PBE+D4 run on cubic AgLi2Sb (silver lithium antimonide) (space group Fm-3m) finished: N(E) within ~0.2 eV of EF = 0.287 states/eV per atom, average electron speed at the Fermi level = 6.380 10⁵ m/s, C11 = 44.85 GPa, C12 = 51.85 GPa, C44 = 45.45 GPa
DFT-PBEsol run on TiSnS4 (space group Imma), -4.5% biaxial strain in the (001) plane finished: cell volume per atom = 20 A^3/atom
DFT-PBEsol run on monoclinic Li3 S5 Se1 V3 (space group Cm), +1.5% biaxial strain in the (001) plane finished: a-axis lattice constant = 17.39 angstrom, lattice parameter b = 3.347 angstrom, unit-cell edge length c = 6.202 angstrom, density = 3.800 g cm⁻³, average nearest-neighbour interatomic distance = 2.379 angstrom, shortest S–neighbor distance in the first coordination shell = 2.237 angstrom
LAK run on orthorhombic intermetallic Fe2PtNi (space group Cmmm) finished: net magnetic moment μ = 1.8 μ_B/atom